Relaxed structures from a DFT study of Pt on Zn's site in MgZnO2 (Pmc21)

They can include metastable forms and reference structures, such as a clean host or a free molecule. Learned potentials proposed many of the starting structures, and made any amorphous part.

A periodic cell (Mg40O80PtZn39, charge -1, atomic moments summing to 0.9 μB), relaxed in r2SCAN:
160
Lattice="13.0582 0 0 6.5291 5.614 -10.3053 6.5291 11.228 5.1527" pbc="T T T"
Mg 6.528 4.477 -7.79
Mg 9.907 10.341 -7.793
Mg 19.532 10.288 -7.754
Mg 9.806 4.616 -7.72
Mg 13.057 4.655 -7.718
Mg 16.342 4.66 -7.721
Zn 11.43 7.472 -7.714
Zn 14.709 7.487 -7.735
Zn 17.978 7.549 -7.739
Mg 13.072 10.273 -7.741
Mg 16.27 10.309 -7.742
Pt 7.577 7.858 -7.505
O 6.331 6.239 -7.143
O 9.994 6.399 -7.104
O 13.111 6.525 -7.13
O 16.334 6.541 -7.143
O 11.463 9.378 -7.141
O 14.679 9.372 -7.138
O 17.86 9.443 -7.118
O 21.312 9.756 -7.111
O 13.058 12.144 -7.131
O 16.297 12.17 -7.122
O 19.555 12.175 -7.134
O 22.893 12.199 -7.138
Zn 4.903 3.731 -5.155
Zn 8.163 3.734 -5.159
Zn 11.412 3.747 -5.156
Mg 6.535 6.529 -5.194
Mg 9.788 6.562 -5.212
Mg 13.052 6.568 -5.167
Mg 16.333 6.568 -5.175
Zn 8.162 9.341 -5.162
Zn 11.414 9.346 -5.157
Zn 17.956 9.353 -5.151
Mg 13.053 12.16 -5.157
Mg 19.589 12.16 -5.165
Mg 22.842 12.151 -5.17
Zn 14.7 14.946 -5.161
Zn 24.457 14.936 -5.165
Zn 14.69 3.749 -5.148
Zn 14.688 9.35 -5.149
Mg 16.322 12.161 -5.15
Zn 17.955 14.956 -5.134
Zn 21.214 14.956 -5.144
O 16.329 4.695 -4.558
O 11.423 7.473 -4.554
O 14.695 7.466 -4.572
O 17.97 7.463 -4.575
O 11.416 13.054 -4.569
O 14.685 13.06 -4.566
O 17.957 13.062 -4.565
O 21.219 13.067 -4.564
O 13.045 15.868 -4.594
O 16.319 15.889 -4.55
O 6.532 4.668 -4.539
O 9.781 4.686 -4.541
O 13.051 4.695 -4.549
O 8.16 7.458 -4.535
O 9.796 10.296 -4.522
O 13.055 10.296 -4.541
O 16.313 10.298 -4.527
O 19.587 10.3 -4.529
O 19.587 15.913 -4.544
O 22.847 15.907 -4.548
Zn 8.156 1.862 -2.569
Zn 11.423 1.868 -2.553
Mg 6.53 4.647 -2.578
Mg 9.787 4.661 -2.579
Mg 13.054 4.662 -2.572
Mg 16.318 4.656 -2.579
Zn 8.158 7.473 -2.566
Zn 11.411 7.479 -2.581
Zn 14.686 7.471 -2.59
Zn 17.968 7.472 -2.595
Mg 9.784 10.25 -2.561
Mg 13.052 10.243 -2.573
Mg 16.323 10.245 -2.564
Mg 19.593 10.26 -2.566
Zn 11.403 13.024 -2.581
Zn 14.701 13.032 -2.576
Zn 17.969 13.055 -2.573
Zn 21.222 13.09 -2.57
Zn 4.878 1.857 -2.542
Zn 14.69 1.88 -2.522
O 8.161 3.745 -1.99
O 4.896 3.752 -2.001
O 11.418 3.758 -1.995
O 14.686 3.771 -1.975
O 6.527 6.516 -1.97
O 9.79 6.526 -1.96
O 13.051 6.54 -1.981
O 16.326 6.536 -1.994
O 14.687 9.349 -1.98
O 8.157 9.353 -1.96
O 11.418 9.358 -1.968
O 17.962 9.351 -1.983
O 13.052 12.11 -1.963
O 16.336 12.108 -1.959
O 19.603 12.124 -1.95
O 11.398 14.887 -1.99
O 14.708 14.899 -1.991
O 17.982 14.917 -1.989
O 21.229 14.971 -1.987
O 9.772 12.113 -1.947
Mg 6.523 0.948 0.009
Mg 9.773 0.939 -0.001
Zn 4.902 3.737 -0.014
Zn 8.162 3.743 -0.005
Zn 11.42 3.747 -0.003
Zn 14.669 3.748 0.041
Mg 6.53 6.569 -0.008
Mg 9.789 6.578 0.001
Mg 13.049 6.596 -0.012
Mg 16.322 6.586 -0.027
Zn 8.162 9.37 0.027
Zn 11.412 9.368 0.019
Zn 14.689 9.357 0.01
Zn 17.965 9.365 0.004
Mg 9.784 12.187 0.022
Mg 13.052 12.173 0.013
Mg 16.326 12.179 0.012
Mg 19.592 12.193 0.021
Mg 13.029 0.941 0.056
Mg 3.235 0.965 0.127
O 1.58 1.877 0.59
O 4.911 1.873 0.583
O 8.154 1.864 0.576
O 11.38 1.867 0.563
O 3.281 4.716 0.557
O 6.532 4.703 0.597
O 9.779 4.71 0.597
O 13.028 4.738 0.572
O 8.155 7.479 0.587
O 11.413 7.486 0.593
O 14.692 7.476 0.583
O 17.96 7.479 0.573
O 9.79 10.322 0.642
O 13.056 10.301 0.616
O 16.325 10.302 0.604
O 19.586 10.32 0.627
O 11.421 13.074 0.613
O 14.687 13.072 0.593
O 17.953 13.085 0.604
O 21.221 13.097 0.624
Zn 4.921 7.514 2.56
Zn 8.147 7.499 2.575
Zn 11.404 7.5 2.583
Zn 14.686 7.456 2.578
Mg 6.528 10.297 2.603
Mg 9.79 10.301 2.62
Mg 13.057 10.264 2.589
Mg 16.311 10.264 2.575
O 8.157 9.373 3.157
O 11.419 9.378 3.178
O 14.687 9.354 3.168
O 17.953 9.382 3.155
O 13.055 12.135 3.186
O 16.314 12.132 3.177
O 19.579 12.156 3.214
O 9.782 12.157 3.26

A periodic cell (Mg16O32PtZn15, charge +3, net moment 1 μB), relaxed in HSE06 with forces of up to 0.20 eV/Å left:
64
Lattice="-6.5291 5.614 5.1527 -6.5291 5.614 -5.1527 -6.5291 -5.614 5.1527" pbc="T T T"
Mg -6.507 4.486 -2.661
Mg -9.776 4.673 -2.562
O -4.901 3.702 -1.964
O -8.159 3.754 -1.995
O -9.782 6.536 -1.967
Mg -6.535 0.965 -0.019
Mg -3.264 0.966 -0.018
Zn -8.143 3.75 -0.022
Zn -4.901 3.714 0.023
Zn -11.43 3.842 0.044
Mg -9.791 6.599 0
Zn -11.432 9.317 -0.045
Mg -13.081 0.928 0.085
Mg -9.773 0.927 0.083
O -4.9 1.835 0.59
O -8.164 1.873 0.584
O -13.088 4.708 0.551
O -9.774 4.709 0.556
O -6.521 4.696 0.625
O -11.427 7.467 0.601
O -13.059 10.275 0.562
O -11.423 1.9 0.852
Mg -9.821 -1.135 2.487
Zn -8.009 1.944 2.502
Zn -14.852 1.951 2.502
Mg -13.17 4.745 2.487
Mg -9.701 4.747 2.491
Mg -6.555 -0.942 2.594
Zn -4.9 1.854 2.559
Mg -16.349 4.657 2.608
Mg -6.519 4.656 2.605
Zn -11.431 7.442 2.578
Zn -14.711 7.494 2.581
Pt -11.417 1.942 2.884
O -11.444 3.83 3.036
O -12.957 0.849 3.056
O -9.891 0.822 3.057
O -4.905 3.722 3.146
O -8.17 -1.865 3.157
O -4.9 -1.853 3.177
O -6.545 0.922 3.185
O -14.68 3.747 3.16
O -8.19 3.743 3.159
O -16.35 6.547 3.225
O -13.086 6.543 3.168
O -9.774 6.545 3.169
O -11.419 1.927 4.914
Zn -8.189 -1.868 5.128
Mg -13.113 0.892 5.149
Mg -9.734 0.882 5.146
Zn -14.682 3.736 5.144
Zn -8.178 3.736 5.146
Mg -6.533 0.985 5.151
Zn -11.432 3.906 5.234
O -8.162 -3.743 5.738
O -14.657 1.859 5.738
O -8.195 1.859 5.738
O -16.332 4.658 5.709
O -9.809 -0.924 5.783
O -13.072 4.702 5.765
O -9.789 4.702 5.761
Zn -14.675 1.876 7.734
Zn -11.428 1.891 8.099
O -13.036 0.931 8.378

A periodic cell (Mg16O32PtZn15, charge +2, net moment 2 μB), relaxed in HSE06 with forces of up to 0.28 eV/Å left:
64
Lattice="-6.5291 5.614 5.1527 -6.5291 5.614 -5.1527 -6.5291 -5.614 5.1527" pbc="T T T"
Mg -6.539 4.548 -2.629
Mg -9.79 4.67 -2.555
O -8.174 3.744 -1.987
O -4.899 3.758 -1.969
O -9.808 6.534 -1.959
Mg -6.521 0.956 -0.009
Mg -3.276 0.956 -0.009
Zn -8.144 3.745 -0.011
Zn -4.899 3.737 0.021
Mg -13.051 6.591 0.011
Mg -9.804 6.591 0.011
Zn -11.428 9.336 -0.022
Mg -13.094 0.93 0.099
Mg -9.76 0.93 0.098
Zn -11.428 3.803 0.078
O -8.141 1.872 0.578
O -4.899 1.857 0.589
O -13.079 4.702 0.577
O -9.776 4.702 0.577
O -6.525 4.706 0.624
O -11.428 7.478 0.612
O -13.063 10.278 0.581
O -11.427 1.856 0.816
Mg -9.787 -1.066 2.524
Zn -14.826 1.932 2.525
Zn -8.028 1.932 2.525
Mg -13.128 4.714 2.526
Mg -9.727 4.714 2.526
Mg -6.536 -0.945 2.598
Zn -4.898 1.873 2.567
Mg -16.337 4.666 2.601
Mg -6.518 4.666 2.601
Zn -14.697 7.486 2.591
Zn -11.427 7.48 2.59
Pt -11.428 1.841 2.857
O -13.168 0.868 3.077
O -9.687 0.869 3.076
O -11.428 3.842 3.08
O -8.152 -1.87 3.166
O -4.898 -1.867 3.202
O -6.518 0.92 3.194
O -4.898 3.747 3.158
O -14.69 3.761 3.167
O -8.165 3.761 3.167
O -16.344 6.545 3.238
O -13.069 6.541 3.177
O -9.786 6.541 3.177
O -11.427 1.858 4.908
Zn -8.182 -1.868 5.141
Mg -13.149 0.895 5.107
Mg -9.706 0.895 5.107
Zn -14.68 3.734 5.151
Zn -8.175 3.734 5.151
Zn -11.428 3.861 5.157
O -8.185 -3.742 5.731
O -16.321 4.665 5.734
O -9.801 -0.908 5.777
O -14.677 1.858 5.756
O -8.178 1.859 5.756
O -13.053 4.688 5.769
O -9.803 4.688 5.769
Zn -14.687 1.872 7.744
Zn -11.428 1.878 8.102
O -13.04 0.931 8.391

A periodic cell (Mg16O32PtZn15, charge +1, net moment 1 μB), relaxed in HSE06 with forces of up to 0.14 eV/Å left:
64
Lattice="-6.5291 5.614 5.1527 -6.5291 5.614 -5.1527 -6.5291 -5.614 5.1527" pbc="T T T"
Mg -6.528 4.598 -2.597
Mg -9.797 4.689 -2.56
O -4.92 3.703 -1.968
O -8.183 3.765 -1.981
O -9.809 6.55 -1.958
Mg -6.529 0.962 -0.009
Mg -3.256 0.968 -0.01
Zn -4.909 3.738 0.016
Zn -8.148 3.768 0.003
Mg -13.043 6.601 -0.009
Mg -9.767 6.598 0.01
Zn -11.454 9.325 -0.028
Mg -9.743 0.92 0.108
Zn -11.43 3.81 0.089
Mg -13.035 0.952 0.19
O -13.107 4.716 0.538
O -8.135 1.889 0.587
O -4.896 1.852 0.577
O -9.78 4.721 0.592
O -6.516 4.743 0.617
O -11.412 7.465 0.608
O -13.07 10.271 0.597
O -11.337 1.911 0.788
Mg -9.799 -1.166 2.493
Mg -13.222 4.741 2.492
Mg -9.819 4.693 2.549
Mg -6.556 -0.947 2.614
Zn -14.748 1.904 2.559
Zn -8.113 1.87 2.552
Zn -4.9 1.865 2.558
Mg -6.562 4.665 2.599
Zn -11.45 7.44 2.59
Zn -14.723 7.517 2.579
Pt -11.2 1.971 2.869
O -9.645 0.65 3.083
O -13.132 0.884 3.06
O -11.59 3.968 3.089
O -8.145 -1.935 3.157
O -4.901 -1.855 3.198
O -6.521 0.926 3.184
O -8.216 3.741 3.159
O -4.946 3.739 3.153
O -14.746 3.761 3.168
O -16.344 6.542 3.24
O -9.782 6.537 3.173
O -13.116 6.562 3.176
O -11.313 1.921 4.929
Mg -13.056 0.939 5.03
Zn -8.2 -1.889 5.128
Mg -9.676 0.848 5.071
Zn -14.668 3.725 5.14
Zn -11.455 3.903 5.124
Zn -8.192 3.743 5.151
O -8.167 -3.745 5.742
O -14.621 1.846 5.747
O -8.169 1.858 5.742
O -16.332 4.633 5.701
O -9.809 -0.935 5.799
O -13.08 4.709 5.794
O -9.809 4.71 5.767
Zn -14.651 1.816 7.739
Mg -9.852 -0.955 7.769
Zn -11.428 1.886 8.124
O -13.022 0.91 8.447

A periodic cell (Mg16O32PtZn15, net moment 2 μB), relaxed in HSE06:
64
Lattice="-6.5291 5.614 5.1527 -6.5291 5.614 -5.1527 -6.5291 -5.614 5.1527" pbc="T T T"
Mg -6.518 4.684 -2.581
O -4.908 3.737 -1.99
O -8.163 3.786 -1.99
O -9.792 6.541 -1.979
Mg -6.538 0.949 -0.005
Mg -13.064 0.965 0.024
Mg -9.8 0.959 -0.004
Mg -3.276 0.955 -0.015
Zn -4.91 3.744 -0.002
Zn -11.448 3.778 0
Zn -8.176 3.764 -0.005
Mg -9.794 6.58 -0.007
Zn -11.454 9.358 -0.003
O -11.429 1.895 0.547
O -8.167 1.872 0.579
O -4.907 1.859 0.572
O -13.1 4.719 0.56
O -9.807 4.71 0.595
O -6.537 4.708 0.597
O -11.426 7.481 0.59
O -13.076 10.315 0.601
Mg -9.776 -1.079 2.532
Mg -13.157 4.706 2.525
Mg -6.542 -0.957 2.592
Mg -3.273 -0.94 2.567
Zn -14.707 1.898 2.557
Zn -8.087 1.879 2.554
Zn -4.877 1.873 2.557
Mg -16.363 4.656 2.612
Mg -9.833 4.662 2.563
Mg -6.551 4.66 2.572
Zn -14.699 7.522 2.592
Zn -11.447 7.464 2.577
Pt -11.134 1.821 2.735
O -8.141 -1.931 3.153
O -4.898 -1.854 3.157
O -13.107 0.947 3.168
O -6.487 0.922 3.171
O -8.192 3.749 3.157
O -4.934 3.745 3.167
O -14.731 3.764 3.168
O -11.543 3.9 3.154
O -16.328 6.543 3.167
O -9.802 6.529 3.167
O -13.09 6.554 3.18
O -9.504 0.677 3.282
Zn -8.191 -1.878 5.13
Mg -13.049 0.967 5.139
Mg -6.53 0.979 5.136
Zn -14.688 3.738 5.146
Zn -11.458 3.766 5.144
Mg -9.749 0.91 5.242
Zn -8.181 3.756 5.153
O -8.178 -3.755 5.729
O -14.684 1.857 5.734
O -11.404 1.865 5.724
O -16.336 4.688 5.726
O -9.816 4.699 5.743
O -9.811 -0.956 5.802
O -8.147 1.884 5.76
O -13.082 4.701 5.774
Zn -14.678 1.82 7.72
Zn -11.436 1.882 7.736
O -13.045 0.904 8.343

A periodic cell (Mg16O32PtZn15, charge -1, net moment 1 μB), relaxed in HSE06:
64
Lattice="-6.5291 5.614 5.1527 -6.5291 5.614 -5.1527 -6.5291 -5.614 5.1527" pbc="T T T"
Mg -6.546 4.647 -2.565
O -8.196 3.734 -1.998
O -4.922 3.691 -1.994
O -9.852 6.546 -1.991
Mg -6.531 0.933 -0.025
Mg -3.274 0.941 -0.025
Mg -9.812 0.991 0.049
Zn -4.909 3.74 -0.007
Zn -11.439 3.803 0.004
Zn -8.155 3.771 -0.016
Mg -9.788 6.594 -0.027
Zn -11.456 9.357 -0.002
Mg -13.051 0.98 0.103
O -8.131 1.876 0.546
O -13.118 4.734 0.533
O -4.906 1.848 0.554
O -11.432 1.948 0.556
O -9.781 4.734 0.571
O -6.518 4.705 0.618
O -11.439 7.47 0.576
O -13.065 10.303 0.616
Mg -9.801 -1.106 2.525
Zn -8.157 1.933 2.54
Zn -4.914 1.877 2.541
Mg -9.778 4.629 2.545
Mg -13.166 4.686 2.494
Mg -6.561 -0.94 2.582
Mg -3.276 -0.934 2.567
Zn -14.705 1.859 2.574
Mg -16.352 4.657 2.625
Mg -6.496 4.703 2.586
Zn -11.447 7.422 2.564
Zn -14.724 7.486 2.593
Pt -10.779 2.051 2.731
O -8.149 -1.941 3.143
O -6.533 0.947 3.145
O -11.532 3.96 3.109
O -4.912 -1.821 3.159
O -13.268 0.81 3.212
O -4.912 3.743 3.173
O -14.73 3.752 3.167
O -8.098 3.816 3.183
O -16.344 6.531 3.206
O -13.1 6.53 3.16
O -9.794 6.512 3.159
O -9.505 0.596 3.304
Zn -8.206 -1.878 5.12
Mg -13.054 0.962 5.098
Mg -6.559 0.99 5.108
Zn -14.683 3.735 5.144
Zn -11.448 3.725 5.098
Mg -9.795 0.912 5.225
Zn -8.176 3.755 5.154
O -8.199 -3.748 5.729
O -16.335 4.689 5.723
O -9.822 4.689 5.741
O -9.818 -0.957 5.817
O -14.688 1.863 5.753
O -11.434 1.861 5.785
O -8.175 1.876 5.759
O -13.069 4.689 5.759
Zn -14.661 1.804 7.734
Zn -11.441 1.903 7.778
O -13.035 0.924 8.405

A periodic cell (Mg16O32PtZn15, charge -2), relaxed in HSE06:
64
Lattice="-6.5291 5.614 5.1527 -6.5291 5.614 -5.1527 -6.5291 -5.614 5.1527" pbc="T T T"
Mg -6.478 4.636 -2.574
Mg -9.778 4.711 -2.576
O -4.899 3.57 -1.999
O -8.162 3.756 -2.005
O -9.843 6.578 -1.974
Mg -6.519 0.961 -0.052
Mg -3.278 0.961 -0.053
Zn -11.428 3.803 0.024
Zn -8.151 3.787 -0.032
Zn -4.898 3.787 -0.044
Mg -9.765 6.601 -0.014
Zn -11.428 9.37 0.005
Mg -13.057 0.973 0.063
Mg -9.799 0.973 0.064
O -11.428 1.927 0.223
O -8.125 1.902 0.543
O -4.899 1.879 0.562
O -13.089 4.74 0.595
O -9.767 4.74 0.596
O -6.524 4.713 0.616
O -11.427 7.469 0.556
O -13.069 10.289 0.589
Zn -4.898 1.906 2.544
Zn -14.803 1.96 2.512
Zn -8.051 1.96 2.512
Zn -11.428 7.359 2.543
Mg -9.848 -0.979 2.579
Mg -6.549 -0.903 2.576
Mg -13.061 4.649 2.57
Mg -9.794 4.649 2.57
Mg -6.518 4.706 2.581
Zn -14.722 7.498 2.567
Pt -11.427 1.08 3
O -8.164 -1.859 3.148
O -13.108 6.534 3.142
O -9.747 6.534 3.141
O -4.899 -1.731 3.169
O -13.434 0.849 3.198
O -9.419 0.848 3.199
O -6.482 0.964 3.179
O -14.721 3.797 3.16
O -8.134 3.798 3.16
O -4.899 3.78 3.162
O -16.288 6.529 3.218
O -11.428 4.032 3.272
Zn -8.176 -1.827 5.121
Mg -12.987 0.994 5.147
Mg -9.868 0.994 5.147
Mg -6.561 0.987 5.139
Zn -11.428 3.733 5.154
Zn -14.67 3.761 5.151
Zn -8.185 3.761 5.151
O -8.202 -3.712 5.695
O -14.664 1.885 5.738
O -8.191 1.886 5.739
O -16.315 4.675 5.742
O -9.802 -0.901 5.77
O -13.085 4.741 5.773
O -9.771 4.741 5.774
O -11.428 1.942 5.963
Mg -9.807 -0.908 7.735
Zn -14.662 1.884 7.719
Zn -11.428 1.932 7.958
O -13.096 0.914 8.371

A periodic cell (Mg16O32PtZn15, charge +4), relaxed in HSE06 with forces of up to 0.45 eV/Å left:
64
Lattice="-6.5291 5.614 5.1527 -6.5291 5.614 -5.1527 -6.5291 -5.614 5.1527" pbc="T T T"
Mg -6.522 4.453 -2.674
Mg -9.773 4.668 -2.553
O -8.159 3.755 -1.986
O -4.899 3.75 -1.954
O -9.794 6.525 -1.953
Mg -6.514 0.949 -0.019
Mg -3.283 0.949 -0.019
Zn -8.14 3.749 -0.021
Zn -4.899 3.719 0.039
Zn -11.428 3.855 0.032
Mg -13.049 6.601 0.014
Mg -9.806 6.601 0.014
Zn -11.428 9.33 -0.037
Mg -13.106 0.927 0.072
Mg -9.749 0.927 0.071
O -4.899 1.841 0.6
O -8.143 1.868 0.577
O -13.077 4.701 0.567
O -9.779 4.701 0.567
O -6.526 4.696 0.631
O -11.427 7.485 0.619
O -13.06 10.289 0.57
O -11.427 1.852 0.887
Mg -9.804 -1.162 2.478
Zn -14.958 2.001 2.469
Zn -7.898 2.001 2.47
Mg -13.197 4.743 2.488
Mg -9.658 4.744 2.488
Mg -6.553 -0.946 2.599
Zn -4.899 1.857 2.568
Mg -16.357 4.668 2.611
Mg -6.498 4.668 2.612
Zn -14.693 7.493 2.603
Zn -11.427 7.465 2.588
Pt -11.431 1.842 2.887
O -11.427 3.668 3.012
O -13.01 0.953 3.051
O -9.845 0.952 3.05
O -8.167 -1.859 3.166
O -4.898 -1.858 3.176
O -6.532 0.911 3.2
O -4.899 3.725 3.156
O -14.693 3.756 3.169
O -8.162 3.755 3.169
O -13.064 6.528 3.173
O -9.791 6.529 3.173
O -16.343 6.552 3.22
O -11.427 1.88 4.923
Zn -8.185 -1.865 5.131
Mg -13.144 0.9 5.225
Mg -9.711 0.9 5.226
Zn -14.691 3.732 5.152
Zn -8.165 3.733 5.152
Zn -11.428 3.854 5.328
O -8.183 -3.746 5.73
O -16.325 4.675 5.722
O -9.8 -0.918 5.784
O -14.685 1.867 5.765
O -8.17 1.867 5.765
O -13.063 4.681 5.763
O -9.792 4.681 5.763
Zn -14.691 1.879 7.756
Zn -11.427 1.887 8.11
O -13.04 0.939 8.373

A periodic cell (Mg16O32PtZn15, charge +4), relaxed in DD-RSH-CAM with forces of up to 0.30 eV/Å left:
64
Lattice="-6.5291 5.614 5.1527 -6.5291 5.614 -5.1527 -6.5291 -5.614 5.1527" pbc="T T T"
Mg -6.519 4.44 -2.673
Mg -9.774 4.678 -2.555
O -4.898 3.739 -1.963
O -8.159 3.762 -1.993
O -9.792 6.527 -1.95
Mg -6.513 0.944 -0.019
Mg -3.283 0.944 -0.019
Zn -4.898 3.714 0.036
Zn -8.139 3.75 -0.026
Zn -11.428 3.87 0.041
Mg -13.053 6.596 0.012
Mg -9.802 6.595 0.012
Zn -11.428 9.327 -0.042
Mg -13.117 0.912 0.083
Mg -9.739 0.912 0.083
O -4.898 1.834 0.597
O -8.14 1.866 0.574
O -13.083 4.703 0.575
O -9.773 4.703 0.575
O -6.522 4.704 0.63
O -11.428 7.475 0.608
O -13.059 10.283 0.583
O -11.429 1.844 0.904
Mg -9.807 -1.173 2.48
Zn -14.967 2.013 2.464
Zn -7.887 2.014 2.464
Mg -13.218 4.755 2.484
Mg -9.637 4.755 2.484
Mg -6.552 -0.936 2.598
Zn -4.898 1.853 2.572
Mg -16.363 4.684 2.61
Mg -6.492 4.684 2.61
Zn -11.427 7.45 2.581
Zn -14.698 7.492 2.605
Pt -11.423 1.852 2.888
O -12.972 0.959 3.045
O -9.881 0.96 3.046
O -11.428 3.643 2.994
O -4.898 3.733 3.147
O -8.167 -1.852 3.16
O -4.899 -1.849 3.185
O -6.533 0.913 3.203
O -14.705 3.768 3.164
O -8.15 3.768 3.164
O -13.067 6.524 3.178
O -9.788 6.524 3.177
O -16.344 6.554 3.242
O -11.429 1.874 4.895
Zn -8.188 -1.863 5.127
Mg -13.142 0.896 5.215
Mg -9.715 0.897 5.215
Zn -14.69 3.733 5.153
Zn -8.166 3.733 5.153
Zn -11.428 3.846 5.317
O -8.187 -3.748 5.727
O -16.326 4.669 5.735
O -9.804 -0.909 5.783
O -14.676 1.86 5.758
O -8.179 1.859 5.758
O -13.059 4.68 5.763
O -9.797 4.68 5.763
Zn -14.686 1.878 7.758
Zn -11.428 1.892 8.153
O -13.041 0.941 8.395

A periodic cell (Mg16O32PtZn15, charge +3, net moment 1 μB), relaxed in DD-RSH-CAM with forces of up to 0.24 eV/Å left:
64
Lattice="-6.5291 5.614 5.1527 -6.5291 5.614 -5.1527 -6.5291 -5.614 5.1527" pbc="T T T"
Mg -6.503 4.482 -2.659
Mg -9.78 4.678 -2.562
O -4.901 3.7 -1.969
O -8.158 3.762 -2.002
O -9.781 6.534 -1.963
Mg -6.529 0.958 -0.02
Mg -3.271 0.958 -0.019
Zn -4.9 3.716 0.024
Zn -8.144 3.751 -0.025
Mg -9.791 6.593 0.001
Zn -11.431 9.319 -0.045
Mg -13.093 0.916 0.097
Mg -9.759 0.913 0.095
Zn -11.431 3.857 0.056
O -4.9 1.835 0.589
O -8.156 1.867 0.581
O -13.094 4.712 0.567
O -9.77 4.712 0.572
O -6.521 4.709 0.621
O -11.428 7.461 0.591
O -13.061 10.272 0.575
O -11.421 1.894 0.853
Mg -9.823 -1.144 2.488
Zn -14.867 1.965 2.495
Zn -7.992 1.955 2.496
Mg -13.179 4.751 2.493
Mg -9.696 4.751 2.497
Mg -6.551 -0.938 2.593
Zn -4.9 1.856 2.565
Mg -16.353 4.673 2.603
Mg -6.516 4.671 2.6
Zn -11.432 7.439 2.573
Zn -14.712 7.493 2.583
Pt -11.408 1.927 2.866
O -11.453 3.817 3.021
O -8.169 -1.862 3.149
O -9.915 0.811 3.056
O -12.928 0.851 3.053
O -4.906 3.737 3.14
O -4.9 -1.849 3.188
O -6.545 0.918 3.191
O -14.691 3.759 3.155
O -8.182 3.753 3.153
O -16.349 6.548 3.246
O -13.087 6.54 3.173
O -9.775 6.539 3.173
O -11.417 1.927 4.875
Zn -8.188 -1.867 5.125
Mg -13.109 0.894 5.138
Mg -9.736 0.882 5.135
Zn -14.682 3.734 5.145
Zn -8.178 3.734 5.147
Mg -6.535 0.979 5.153
Zn -11.432 3.904 5.21
O -8.171 -3.749 5.734
O -14.651 1.849 5.731
O -8.202 1.85 5.732
O -16.329 4.654 5.723
O -9.808 -0.911 5.779
O -13.066 4.699 5.766
O -9.796 4.699 5.762
Zn -14.674 1.872 7.735
Zn -11.428 1.892 8.134
O -13.036 0.931 8.4

A periodic cell (Mg16O32PtZn15, charge +2, net moment 2 μB), relaxed in DD-RSH-CAM with forces of up to 0.16 eV/Å left:
64
Lattice="-6.5291 5.614 5.1527 -6.5291 5.614 -5.1527 -6.5291 -5.614 5.1527" pbc="T T T"
Mg -6.538 4.549 -2.627
Mg -9.792 4.674 -2.555
O -8.174 3.749 -1.992
O -4.898 3.756 -1.977
O -9.806 6.533 -1.957
Mg -6.52 0.952 -0.008
Mg -3.277 0.952 -0.008
Zn -8.145 3.745 -0.011
Zn -4.899 3.739 0.019
Mg -13.054 6.585 0.008
Mg -9.801 6.585 0.008
Zn -11.428 9.335 -0.022
Mg -13.103 0.917 0.107
Mg -9.752 0.917 0.106
Zn -11.428 3.815 0.09
O -8.139 1.867 0.577
O -4.899 1.854 0.585
O -13.083 4.706 0.588
O -9.772 4.706 0.588
O -6.525 4.714 0.623
O -11.428 7.47 0.603
O -13.065 10.274 0.591
O -11.427 1.851 0.819
Mg -9.788 -1.065 2.525
Zn -14.821 1.93 2.526
Zn -8.034 1.929 2.526
Mg -13.134 4.722 2.529
Mg -9.721 4.722 2.529
Mg -6.534 -0.94 2.598
Zn -4.898 1.872 2.569
Mg -16.339 4.675 2.599
Mg -6.516 4.674 2.599
Zn -14.7 7.485 2.591
Zn -11.428 7.473 2.586
Pt -11.428 1.851 2.853
O -13.153 0.866 3.076
O -9.702 0.866 3.076
O -11.428 3.845 3.068
O -8.152 -1.866 3.161
O -4.898 -1.863 3.212
O -6.519 0.919 3.195
O -14.695 3.765 3.161
O -8.161 3.765 3.161
O -4.898 3.755 3.153
O -13.071 6.54 3.183
O -9.784 6.54 3.183
O -16.344 6.544 3.254
O -11.427 1.859 4.881
Zn -8.181 -1.868 5.142
Mg -13.145 0.892 5.095
Mg -9.71 0.892 5.095
Zn -14.679 3.734 5.15
Zn -8.176 3.734 5.15
Zn -11.428 3.863 5.14
O -8.187 -3.747 5.73
O -14.67 1.851 5.748
O -8.184 1.851 5.748
O -16.319 4.66 5.744
O -9.801 -0.9 5.776
O -13.049 4.687 5.77
O -9.806 4.687 5.77
Zn -14.684 1.871 7.744
Zn -11.428 1.879 8.131
O -13.04 0.929 8.406

A periodic cell (Mg16O32PtZn15, charge +1, net moment 1 μB), relaxed in DD-RSH-CAM with forces of up to 0.16 eV/Å left:
64
Lattice="-6.5291 5.614 5.1527 -6.5291 5.614 -5.1527 -6.5291 -5.614 5.1527" pbc="T T T"
Mg -6.532 4.597 -2.599
Mg -9.798 4.69 -2.56
O -4.917 3.712 -1.976
O -8.185 3.76 -1.986
O -9.808 6.546 -1.959
Mg -6.528 0.958 -0.01
Mg -3.259 0.964 -0.007
Zn -4.907 3.74 0.013
Zn -8.151 3.764 0.003
Mg -9.773 6.591 0.005
Zn -11.448 9.328 -0.025
Mg -9.744 0.915 0.118
Zn -11.429 3.815 0.104
Mg -13.05 0.94 0.188
O -8.134 1.879 0.586
O -4.897 1.85 0.575
O -13.106 4.718 0.555
O -9.777 4.725 0.6
O -6.518 4.74 0.619
O -11.417 7.46 0.599
O -13.071 10.267 0.602
O -11.346 1.903 0.789
Mg -9.797 -1.14 2.504
Zn -8.1 1.863 2.549
Mg -13.209 4.745 2.503
Mg -9.804 4.711 2.547
Mg -6.547 -0.947 2.609
Zn -14.747 1.903 2.559
Zn -4.899 1.866 2.561
Mg -6.554 4.669 2.6
Zn -11.446 7.447 2.587
Zn -14.722 7.507 2.58
Pt -11.228 1.967 2.86
O -9.655 0.669 3.083
O -13.139 0.869 3.07
O -11.572 3.973 3.075
O -8.143 -1.92 3.154
O -4.899 -1.857 3.211
O -6.516 0.918 3.189
O -8.211 3.742 3.153
O -4.936 3.747 3.15
O -14.739 3.767 3.163
O -9.782 6.541 3.181
O -13.11 6.562 3.179
O -16.343 6.538 3.256
O -11.329 1.916 4.893
Mg -13.069 0.927 5.024
Zn -8.193 -1.885 5.132
Mg -9.687 0.853 5.058
Mg -6.519 0.977 5.145
Zn -14.67 3.727 5.141
Zn -8.194 3.741 5.15
Zn -11.451 3.899 5.104
O -8.172 -3.747 5.741
O -14.626 1.843 5.74
O -8.176 1.85 5.734
O -16.329 4.635 5.717
O -9.808 -0.923 5.792
O -13.072 4.707 5.789
O -9.814 4.709 5.768
Zn -14.655 1.827 7.74
Mg -9.842 -0.948 7.762
Zn -11.428 1.881 8.152
O -13.029 0.911 8.452
